Computed values

the reaction RhCl(PF3)* → RhCl* + PF3* on Rh(111) precovered with 6.0 N per nm² (1.01 nm² cell) was studied in rev-vdW-DF2 (remark: this method missed its lab check on clean surfaces' barriers; the layer has a lower arrangement that the search missed), where its activation energy from the adsorbed reactant equals 1.15 eV and its difference in gas-referenced transition-state energy between the covered and clean surfaces (covered − clean) equals 1.04 eV. Ru(10-15): Si2* → 2 Si* was studied in optB88-vdW//rev-vdW-DF2 (remark: the same calculation in rev-vdW-DF2 missed its lab check; an adsorbate's atoms are at most weakly bonded to each other), where its activation energy from the adsorbed reactant equals 0.63 eV.